Computed values

VMoGe4 (C2/m) by r2SCAN+SOC => average volume per atom 15 Å³/atom